- M'-type yttrium orthotantalate, -3% biaxial strain parallel to (100): LDA harmonic average of the effective mass of holes over crystal directions 1.732 m0, E_strain 20.77 meV/atom, mean in-plane stress σ∥ (positive = tensile) -9.721 GPa
- CuAu-ordered GaAs₀.₅Sb₀.₅ (P-4m2, No. 115): PET-OMat-S (machine-learned potential) bulk modulus B 51 GPa
- PbGeSi2O8 (C2): HSE06@PBE computed Eg 3.68 eV
- AgSb₂ (silver antimonide) (P2₁/c, No. 14): MACE-MPA-0 (machine-learned potential) E_form 0.09 eV atom⁻¹
- Sr2AlSbO6 (Fm-3m), at 5 GPa: PBE+D4 computed Eg 2.39 eV
- MgZnO2 (P3m1): optB86b-vdW (remark: doubtful: it includes the strain energy of another functional's geometry) E_form -2.23 eV atom⁻¹
- Pb₄Sn₃Se₇ (lead tin selenide) (R3m, No. 160): MACE-MPA-0 (machine-learned potential) VRH shear modulus G 20.80 GPa, isotropic Young's modulus in the Voigt–Reuss–Hill (VRH) scheme 54.07 GPa, energy relative to the R-3m ordering with 43% unlike pairs -0.027 meV/atom, polycrystalline Poisson's ratio ν (Hill average) 0.300, polycrystalline P-wave velocity 3.204 km/s, S-wave velocity of the polycrystalline material 1.714 km/s
- BaTiO3 (Amm2), +1% biaxial strain in the (100) plane: PBEsol frequency of the lowest Γ-point optical mode (negative values denote imaginary frequencies) 103.6 cm⁻¹, one-third of the trace of the high-frequency dielectric tensor 5.838, n∞ (orientational average) 2.416; vs measured: unstrained BaTiO3 (P4mm): electronic permittivity = 5.8 (square of refractive index); unstrained BaTiO3 (orthorhombic, Amm2): refractive index = 2.395 (at 589 nm, least principal value)
- NiAgCu₂ intermetallic (P2/m, No. 10): PBE mean atomic volume 13.2 Å³/atom
- In3GaP2As2 (P-4m2): PET-MAD-S 1.6 (machine-learned potential) mean atomic volume 25.6 Å³/atom
- TiPbS2Se2 (P3m1), -0.75% biaxial strain in the (0001) plane: rev-vdW-DF2 lattice parameter a 3.654 Å, cell parameter along the c axis 11.96 Å, mass density 5.727 g/cm3, nearest-neighbor distance averaged over all atoms 2.609 Å, shortest Ti–X distance (X in the first shell) 2.456 Å, distance from Ti to its farthest first-shell neighbor 2.615 Å
- Sr₃CoFe₂O₆ (strontium cobalt iron oxide) (P4/mmm, No. 123): PET-OMat-S (machine-learned potential) (remark: without LO-TO splitting) top zone-centre optical mode 491 cm⁻¹
- CsCl-type cobalt monosilicide: PBE mass density 6.698 g/cm3, nearest-neighbor distance averaged over all atoms 2.411 Å, lattice parameter a 2.784 Å, ⟨d⟩ from the Co site to its 8 NNs 2.411 Å; vs measured: CoSi (cubic, P213): density = 6.65 g/cm³
- ordered Sn₀.₅Si₀.₅O₂ (P2, No. 3), -1.2% biaxial strain parallel to (100): PBEsol distance from Si to its farthest first-shell neighbor 1.652 Å, relative change in the (100) interplanar spacing 0.825 %
- ordered Cd₀.₇₅Zn₀.₂₅Te₀.₅Se₀.₅ (Pm, No. 6), -2.25% biaxial strain parallel to (001): HSE06 computed smallest direct gap 1.343 eV
- B6N5P (R3): PET-OMat-S (machine-learned potential) (remark: without LO-TO splitting) top zone-centre optical mode 1092 cm⁻¹